Computed values

Nb13Ge3 (Fm-3), spin-orbit: if heavy / anisotropic Eliashberg theory in r2SCAN / superconducting temperature by anisotropic Eliashberg theory in r2SCAN, with any correction for spin-orbit coupling 19.2 K
TlRh₅S₈ (P1̄) / r2SCAN / magnetic moment 0.00 μB/atom
Te₈S (C2) / r2SCAN / density 5.48 g/cm³ / energy above competing phases 23 meV/atom / cohesive energy 2.32 eV/atom
Cu₂TiO₄ (I4₁/amd) / r2SCAN+U / formation energy -1.81 eV/atom